First-principles data

compound	space group	system	method	remark	transverse strain along [2-1-10] at 1% tensile strain [%]	transverse strain along [2-1-10] at 2.5% tensile strain [%]	transverse strain along [2-1-10] at 5% tensile strain [%]	transverse strain along [2-1-10] at 6.2% tensile strain [%]	transverse strain along [2-1-10] at 7.5% tensile strain [%]	transverse strain along [2-1-10] at 8.1% tensile strain [%]
aluminum nitride	P63mc, No. 186	ordered alloy with C substituting for 1 of 8 Al atoms, wurtzite phase, neutral Al7CN8 cell with P3m1 symmetry, under uniaxial tensile stress in the [0001] direction	r2SCAN meta-GGA	run without spin, though a magnetic state lies lower at the highest stress	-0.2	-0.5	-0.8	-1.0	-1.2	-1.2